{"formula": "Cu2O(100) representing native copper oxide (bridging OH density 5.6 nm⁻²) versus a-SiO2 (OH density 4.1 nm⁻²)", "case": "initial uptake of MoCl5 after the inhibitor aniline (100 Pa; a full layer wherever it stays), under 10 Pa of precursor", "xc": "transition-state theory on rev-vdW-DF2//r2SCAN+rVV10 (no better than guessing on published processes)", "remark": "this method missed its lab check on sticking probabilities; first steps on ideal surfaces, not a film's selectivity; one patch of a glass that a learned potential made; the slab has a lower form; this approach missed its lab check on selectivity; uptake on SiO2 may be too low; uptake on oxidised Cu is rough", "log10 of the uptake rate on oxidised Cu over that on SiO2 (250 °C)": -17.3, "log10 of the uptake rate on oxidised Cu over that on SiO2 (400 °C)": -13.3}